crystal, symmetry, system, theory, remark, result
Ta8Co(110) slab, #139, 6.8 Å film, DFT (PBEsol), -, work function 4.91 eV
YAu2Ga2, #139, "neutral Au self-interstitial (Au_i), 25-atom cell, from the pure elements", hybrid DFT (HSE06), doubtful: it includes the strain energy of another functional's geometry, E_form 1.07 eV